DFT results

[rev-vdW-DF2] rocksalt rubidium bromide: TO phonon at Γ = 91.5 cm⁻¹ [experiment: zone-centre TO phonon = 88 cm⁻¹ (infrared reflectivity oscillator fit)]
[r2SCAN+D4] pyrochlore yttrium dititanate (remark: the highest polar mode's): TO phonon at Γ = 548 cm⁻¹
[HSEsol] inverse spinel magnesium ferrite (Imma) (remark: the highest polar mode's): TO phonon at Γ = 707 cm⁻¹
[LAK] cubic ZrO2 (Fm-3m): TO phonon at Γ = 223 cm⁻¹ [experiment: zone-centre TO phonon = 354 cm⁻¹ (fluorite)]
[PBE+D3] spinel CdCr2O4 (Fd-3m) (remark: the highest polar mode's): TO phonon at Γ = 575 cm⁻¹
[HSE06 hybrid DFT] rock-salt PbTe (Fm-3m) (remark: too near zero to be told from an imaginary frequency): TO phonon at Γ = 14.1 cm⁻¹ [experiment: zone-centre TO phonon = 32 cm⁻¹]
[r2SCAN meta-GGA] rocksalt lead(II) selenide (Fm-3m): TO phonon at Γ = 29.4 cm⁻¹ [experiment: zone-centre TO phonon = 44 cm⁻¹ (NaCl type, 77 K)]
[revPBE] zircon-type lutetium orthovanadate (I41/amd) (remark: the highest polar mode's): TO phonon at Γ = 779 cm⁻¹
[r2SCAN meta-GGA] chromium(III) bromide (R-3) (remark: the highest polar mode's): TO phonon at Γ = 302 cm⁻¹
[r2SCAN+D4] zircon-type ytterbium orthophosphate (remark: the highest polar mode's): TO phonon at Γ = 1063 cm⁻¹
[r2SCAN+D3] arcanite (potassium sulphate) (remark: the highest polar mode's): TO phonon at Γ = 1171 cm⁻¹
[RPBE] zinc-blende InP (F-43m): TO phonon at Γ = 276 cm⁻¹ [experiment: zone-centre TO phonon = 304 cm⁻¹ (300 K, Raman)]
[r2SCAN+rVV10] silicon-I: TO phonon at Γ = 521 cm⁻¹, LO phonon at Γ = 521 cm⁻¹ [experiment: zone-centre TO phonon = 520 cm⁻¹ (diamond, single crystal, Raman), zone-centre LO phonon = 15.53 THz (degenerate LO and TO at zone centre)]
[r2SCAN meta-GGA] ilmenite-type cobalt(II) titanate (remark: the highest polar mode's): TO phonon at Γ = 670 cm⁻¹
[vdW-DF-cx] zincblende gallium(III) arsenide: TO phonon at Γ = 261 cm⁻¹ [experiment: zone-centre TO phonon = 8.06 THz (cubic)]
[r2SCANh] cubic boron arsenide: TO phonon at Γ = 711 cm⁻¹ [experiment: zone-centre TO phonon = 695 cm⁻¹ (zinc blende, Raman scattering)]
[HSE06 hybrid DFT] γ-copper iodide: TO phonon at Γ = 122 cm⁻¹ [experiment: zone-centre TO phonon = 128 cm⁻¹ (zinc blende, 190 K, Raman)]
[DFT (PBEsol)] β-silver(I) molybdate (remark: the highest polar mode's): TO phonon at Γ = 768 cm⁻¹
[HSE06 hybrid DFT] wakefieldite (yttrium orthovanadate) (remark: the highest polar mode's): TO phonon at Γ = 828 cm⁻¹
[r2SCAN meta-GGA] roquesite (copper indium sulfide) (remark: the highest polar mode's): TO phonon at Γ = 318 cm⁻¹
[RPBE] potassium fluoride (Fm-3m): TO phonon at Γ = 138 cm⁻¹ [experiment: zone-centre TO phonon = 191 cm⁻¹ (table mostly at 300 K)]
[OFR2] zinc-blende GaP (F-43m): TO phonon at Γ = 358 cm⁻¹ [experiment: zone-centre TO phonon = 11 THz (given as lowest phonon mode)]
[HSE06+D3] zinc-blende BP (F-43m): TO phonon at Γ = 865 cm⁻¹ [experiment: zone-centre TO phonon = 799 cm⁻¹ (zincblende, 298 K, Raman scattering)]
[HSEsol] silicon pyrophosphate (Pa-3) (remark: the highest polar mode's): TO phonon at Γ = 1246 cm⁻¹